Simulation summary

formula	case	theory	remark	intrinsic coercive field from the path's steepest slope (forward) [MV/cm]	intrinsic coercive field from the path's steepest slope (backward) [MV/cm]
Hf<sub>0.5</sub>Zr<sub>0.5</sub>O<sub>2</sub> (polar orthorhombic, No. 29) doped with Ge and Ti on 6.25% and 6.25% of the cation sites respectively	stress-free, one quasi-random Hf14Zr14Ge2Ti2O64 cell, uniform polarization reversal through the tetragonal structure	PBEsol	the same calculation in r2SCAN+rVV10 missed its lab check; real films switch at far lower fields	13.1	9.9
Pca2₁ HfO<sub>2</sub> with 6.25% Ca on cation sites, compensated by vacancies on 3.12% of O sites	(001) film at +2% biaxial strain, one quasi-random Hf30Ca2O62 cell, uniform polarization reversal through the tetragonal structure	r²SCAN+rVV10	this method missed its lab check; real films switch at far lower fields	10.9	48.8
wurtzite AlN alloyed with Zn and Ti at 16.7% and 16.7% of the cation sites, respectively	(0001) film at -1% biaxial strain, one quasi-random Al32Zn8Ti8N48 cell, uniform polarization reversal through the layered hexagonal structure	r²SCAN	the same calculation in r2SCAN+rVV10 missed its lab check; real films switch at far lower fields	33.1	32.3
polar o-phase of Hf<sub>0.5</sub>Zr<sub>0.5</sub>O<sub>2</sub> (Pca2₁)	(011) film at +3% biaxial strain, one quasi-random Hf16Zr16O64 cell, uniform polarization reversal with the polar and spacer layers swapping roles	r²SCAN	the same calculation in r2SCAN+rVV10 missed its lab check; real films switch at far lower fields	6.8	6.1
polar orthorhombic (Pca21) ZrO2 with N on 3.12% of the anion sites and compensating vacancies on 1.56% of the O sites	(111) film at +2% biaxial strain, Zr32O61N2 cell, uniform polarization reversal with the polar and spacer layers swapping roles	LDA	the same calculation in r2SCAN+rVV10 missed its lab check; real films switch at far lower fields	8.4	4.7
polar orthorhombic (Pca21) HfO2 with Ba on 6.25% of the cation sites and W on 6.25% of the cation sites	stress-free, one quasi-random Hf28Ba2W2O64 cell, uniform polarization reversal with oxygen crossing the cation planes, through Pbcm	PBEsol	the same calculation in r2SCAN+rVV10 missed its lab check; real films switch at far lower fields	16.2	14.0
polar orthorhombic (Pca21) ZrO2 with Lu on 6.25% of the cation sites and compensating vacancies on 1.56% of the O sites	(001) film at -2% biaxial strain, one quasi-random Zr30Lu2O63 cell, uniform polarization reversal with the polar and spacer layers swapping roles	LDA	the same calculation in r2SCAN+rVV10 missed its lab check; real films switch at far lower fields	11.2	9.2
Pca2₁ Hf<sub>0.5</sub>Zr<sub>0.5</sub>O<sub>2</sub> with 3.12% Be on cation sites, compensated by vacancies on 1.56% of O sites	(001) film at 0% biaxial strain, one quasi-random Zr16Hf15BeO63 cell, uniform polarization reversal with oxygen crossing the cation planes, through Pbcm	r²SCAN+rVV10	this method missed its lab check; real films switch at far lower fields	14.8	14.7
Pca2₁ Hf<sub>0.5</sub>Zr<sub>0.5</sub>O<sub>2</sub> with 6.25% Ba on cation sites, compensated by vacancies on 3.12% of O sites	(001) film at +2% biaxial strain, one quasi-random Hf15Zr15Ba2O62 cell, uniform polarization reversal with oxygen crossing the cation planes, through Pbcm	LDA	the same calculation in r2SCAN+rVV10 missed its lab check; real films switch at far lower fields	16.4	16.7
Hf<sub>0.5</sub>Zr<sub>0.5</sub>O<sub>2</sub> (polar orthorhombic, No. 29) doped with Y and Ta on 6.25% and 6.25% of the cation sites respectively	(001) film at 0% biaxial strain, one quasi-random Hf14Zr14Y2Ta2O64 cell, uniform polarization reversal through the tetragonal structure	LDA	the same calculation in r2SCAN+rVV10 missed its lab check; real films switch at far lower fields	12.8	12.0
Pca2₁ Hf<sub>0.5</sub>Zr<sub>0.5</sub>O<sub>2</sub> with 6.25% Tm on cation sites, compensated by vacancies on 1.56% of O sites	stress-free, one quasi-random Hf15Zr15Tm2O63 cell, uniform polarization reversal through the tetragonal structure	r²SCAN+rVV10	this method missed its lab check; real films switch at far lower fields	10.5	9.0
ZrO<sub>2</sub> (polar orthorhombic, No. 29) doped with Mg and W on 6.25% and 6.25% of the cation sites respectively	stress-free, one quasi-random Zr28Mg2W2O64 cell, uniform polarization reversal with the polar and spacer layers swapping roles	r²SCAN+rVV10	this method missed its lab check; another path to the same state is lower; real films switch at far lower fields	11.2	9.5
wurtzite Al<sub>0.67</sub>Sc<sub>0.33</sub>N doped with 16.7% Y on the cation sites	(0001) film at +1% biaxial strain, one quasi-random Al24Sc16Y8N48 cell, uniform polarization reversal through the layered hexagonal structure	r²SCAN	the same calculation in r2SCAN+rVV10 missed its lab check; real films switch at far lower fields	15.6	16.0
Pca2₁ ZrO<sub>2</sub> with 6.25% Sr on cation sites, compensated by vacancies on 3.12% of O sites	(001) film at 0% biaxial strain, one quasi-random Zr30Sr2O62 cell, uniform polarization reversal with oxygen crossing the cation planes, through Pbcm	r²SCAN	the same calculation in r2SCAN+rVV10 missed its lab check; real films switch at far lower fields	15.8	15.8
polar orthorhombic (Pca21) ZrO2 with Sn on 6.25% of the cation sites	(001) film at -2% biaxial strain, one quasi-random Zr30Sn2O64 cell, uniform polarization reversal through the tetragonal structure	PBEsol	the same calculation in r2SCAN+rVV10 missed its lab check; real films switch at far lower fields	10.7	11.1
wurtzite GaN alloyed with Mg and W at 25% and 8.33% of the cation sites, respectively	stress-free, one quasi-random Ga32Mg12W4N48 cell, uniform polarization reversal through the layered hexagonal structure	PBEsol	the same calculation in r2SCAN+rVV10 missed its lab check; real films switch at far lower fields	25.9	23.0